DFT results

| Formula | Case | Method | Remark | Lower bound on the base-10 logarithm of the uptake rate on W(110) relative to SiO2 at 150 °C | Lower bound on the base-10 logarithm of the uptake rate on W(110) relative to SiO2 at 250 °C | Lower bound on the base-10 logarithm of the uptake rate on W(110) relative to SiO2 at 350 °C | Upper limit of log10 of the uptake rate on W(110) over that on SiO2 at 150 °C | Upper limit of log10 of the uptake rate on W(110) over that on SiO2 at 250 °C | Upper limit of log10 of the uptake rate on W(110) over that on SiO2 at 350 °C |
|---|---|---|---|---|---|---|---|---|---|
| W(110) (clean) vs. a-SiO2 (4.1 OH nm⁻²) | initial uptake of dichlorobis(cyclopentadienyl)hafnium after the inhibitor acetylacetone (enol) (100 Pa; a full layer wherever it stays), at 10 Pa precursor | transition-state theory on optB88-vdW//r2SCAN+rVV10 (no better than guessing on published processes) | r2SCAN+rVV10 missed its lab check on sticking probabilities; first steps on ideal surfaces, not a film's selectivity; one patch of a glass that a learned potential made; the limits are for a further step that takes 1 s or no time; the reference surface relaxed to a lower form; the slab has a lower form; this approach missed its lab check on selectivity; uptake on SiO2 may be too low; uptake on W(110) may be too high | -17.6 | -15.7 | -15.0 | -3.7 | -2.8 | -2.1 |